Simulation summary

| Crystal | Symmetry | System | Method | Remark | Result |
|---|---|---|---|---|---|
| reaction PtCl2(CO)2* + H* → PtCl(CO)2* + HCl* on Si-terminated PtSi(011) (axes b < a < c) precovered with 2.5 H per nm² | - | 1.58 nm² of surface per periodic cell | r²SCAN+rVV10//rev-vdW-DF2 | the same calculation in rev-vdW-DF2 missed its lab check on clean surfaces' barriers; a pose with a barely broken bond is lower; an adsorbed state may be short-lived; it may split as it lands; the barrier may be too high, as the path starts above the reactants' lowest state | activation energy E$_a$ (reference: reactants adsorbed separately) 1.16 eV |
| zinc-blende GaP | F-43m | Cd on Ga's site next to Zn on Ga's site, charge -1, spin 1/2, about Cs symmetry, nucleus: Cd with 4 P at 2.48 to 2.55 Å, part of the defect, 2.55 Å from the atom with the most spin | HSE06 hybrid DFT | - | site spin magnetisation (Voronoi-cell integration) 0.050 electrons; N$_s$↑ − N$_s$↓ in the atom's PAW sphere -0.005 electrons; net p-electron spin within the atom's projector augmented-wave sphere 0.027 electrons; atomic d spin population ρ$_d$ (PAW sphere) 0.016 electrons; f component of the site's PAW-sphere spin magnetisation 0.001 electrons |
| amorphous oxide with a metal composition of In:Ga:Zn = 10:1:1 | - | O atom (bonded to 3 In and 1 Zn at 2.03 to 2.37 Å), quenched sample no. 5, free of defects | r2SCAN meta-GGA | such values missed their lab check; a learned potential made the glass | C_Q(¹⁷O) 2.44 MHz; quadrupole asymmetry parameter η 0.36 |
| amorphous InGaZnO$_4$ slab bearing 6.9 OH per square nanometer of surface | - | band of the antisymmetric C-H stretch of CH3 bonded to C (6 modes per cell) at the reacting site before the step O-H* + O-SiH2(NHtBu)* → (O)2SiH2* + tBuNH2 (earlier: SiH2(NHtBu)2 binds at O-H and loses NHtBu as tBuNH2), cell covering 1.2 square nanometres | rev-vdW-DF2 | one small patch, and a learned potential made the glass | average length of the bonds undergoing the stretching vibration 1.103 Å |
| amorphous Al$_2$O$_3$ surface with 7.2 fluorine atoms per square nanometer | - | etch step *AlF2 + HF(g) → *AlF2-F + H (on 1 O) (HF splitting its H-F bond), starting site geometry: one Al bound to F (1.65 Å), F (1.72 Å), O (1.79 Å) and O (1.82 Å), cell area: 1.11 nm² | rev-vdW-DF2//r²SCAN+rVV10 | not checked against measurements; one patch of a glass that a learned potential made; one site of one small amorphous model; other bonds change too; the surface is metastable, as it has a lower form | energy of the same dissociation relative to the separated reactants, product in its lowest-energy structure found even if bonded otherwise than in the equation -1.85 eV |
| Si(111), with one OH on each top Si atom | - | ordered monolayer of the silanetriol C10H7F17O3Si (O-H* + R-Si(OH)3 → O-Si(OH)2R* + H2O, R = 1H,1H,2H,2H-perfluorodecyl), areal density 3.13 nm⁻², 2-molecule supercell | optB88-vdW on rev-vdW-DF2 geometries | this kind of calculation missed its lab check; such changes were mostly too negative; the silanes aren't cross-linked | surface-dipole contribution to the work function change on coating (vacuum-level step, no band bending) 0.92 eV |
| RuO$_4$ on aminated monoclinic HfO$_2$(001) bearing 3.8 nm⁻² bridging NH$_2$ and 3.8 nm⁻² bridging OH | - | associative (non-dissociative) adsorption at 0.95 nm⁻² | RPA+rSE@PBEsol//r²SCAN+rVV10 | not checked against measurements; probably bound too strongly, as single excitations are large; the surface is metastable, as it has a lower form | adsorption energy (negative if bound) -0.90 eV |
| gaseous ZrCl3(NH2) | - | name: amidotrichlorozirconium | binary-encounter-Bethe (BEB) theory on G0W0 levels//ωB97X-D3(BJ) | not checked against measurements | total ionisation cross section σ$_{ion}$ for 100 eV electrons 16.6 Å²; total ionisation cross section σ$_{ion}$ for 200 eV electrons 12.9 Å²; total ionisation cross section σ$_{ion}$ for 500 eV electrons 7.46 Å²; total ionisation cross section σ$_{ion}$ for 1000 eV electrons 4.49 Å² |
| CF$_4$* dissociation to CF$_3$* + F* at the (110) surface of tungsten | - | - | rev-vdW-DF2 | this method missed its lab check | transition-state energy relative to the adsorbed reactant 1.17 eV; transition-state energy referenced to the vapor-phase reactant 1.03 eV |
| titanium monosilicide | Pnma | I bound to the Ti vacancy, I coordinated by 6 Si and 4 Ti, host Si displaced from the lattice sites | r2SCAN meta-GGA | rough, from a coarse k-mesh | V$_{rel}$ 14.1 Å3 |
| hydroxylated rutile SnO$_2$(110) (OH_t 4.7 nm⁻², OH_br 4.7 nm⁻²) | - | surface O atom (bonded to 2 Sn, and to Zn of the adsorbate; 0.7 Å below the adsorbate-free surface's top heavy atom) beside the adsorbed product of the step O-H* + ZnEt2 → O-ZnEt* + C2H6, coverage = 0.78/nm2 | HSE06 ΔSCF on r²SCAN+rVV10 geometries | its lab check passed, but had no case like this; the product may have lower forms | O 1s BE (vs. E$_{vac}$ of the adsorbate-free surface, one-point calibration to experiment) 535.77 eV; O 1s chemical shift referenced to the substrate's own O 1s line -0.26 eV |
| amorphous oxide with a metal composition of In:Ga:Zn = 1:4:1 | - | O atom (bonded to 2 Ga and 1 Zn; 2.90 Å from the defect) at an O vacancy holding two H (charge 0; as two H on metals; the missing O was bonded to 1 In, 1 Ga and 1 Zn; nearest metals Ga at 1.7 Å, Zn at 2.1 Å, In at 2.3 Å, Ga at 3.3 Å and Ga at 3.7 Å) | r2SCAN meta-GGA | not checked against measurements; a learned potential made the glass; with the core hole its sign may differ | initial-state O 1s core-level shift (CLS) from the mean O binding energy in the defect-free film -0.17 eV; initial-state O 1s core-level binding energy shift relative to the same atom in the defect-free structure 0.13 eV |
| TiTaN$_2$ | I4$_1$/amd | rhenium on the titanium site ($\mathrm{Re_{Ti}}$), alloy with an ordered atomic arrangement | r2SCAN meta-GGA | not checked against measurements | Re impurity formation energy, referenced to bulk Re and bulk Ti 4.80 eV |
| bare Ir(111) slab | - | F atom (bonded to Ta; 4.4 Å above the adsorbate-free surface's top heavy atom) of intact adsorbed TaF5, coverage = 0.98/nm2 | PBEsol ΔSCF on r²SCAN+rVV10 geometries | its lab check passed, but had no case like this; a charge-transfer final state, so the main line may lie higher | E$_B$(F 1s) (E$_F$ = 0, calibrated to one experimental line) 684.17 eV |
| AlH adsorbed on Al/Cu-terminated θ-CuAl2(101) | - | - | rev-vdW-DF2 | this method missed its lab check | E$_{form}$ (ref. Al(s), H$_2$(g)) 0.07 eV |
| zirconium orthosilicate | I4$_1$/amd | vacant zirconium site ($\mathrm{Va_{Zr}}$), M$_{tot}$ = 1 μ_B at q = +1, M$_{tot}$ = 0 μ_B at q = 0 | HISS + one-dimensional multiphonon theory with HSE06 coupling | from an extrapolated curve; near or past the s-wave limit, so it only shows fast capture; such values missed their lab check badly, and real capture can be far faster | hole capture cross section by direct multiphonon emission at 300 K for the defect in charge state 0 3.5e-14 cm² |